Simulation summary

ωB97M-V//ωB97X-D3(BJ) gives gaseous Co(OC6H5)Cp (remark: a ground state's spin is unsure) a ΔE(doublet − quartet) of 32.2 kJ/mol. ωB97M-V//ωB97X-D3(BJ) gives gaseous Ir(NH2)F5 (remark: the doublet is spin-contaminated, so the true gap may be twice this; strong spin-orbit coupling is left out) a ΔE(doublet − quartet) of 8.5 kJ/mol. PBE0-D3(BJ)//ωB97X-D3(BJ) gives gaseous Co(Me-amd)(HCOO) (Me-amd: N,N'-dimethylacetamidinate) a ΔE(doublet − quartet) of 43.5 kJ/mol.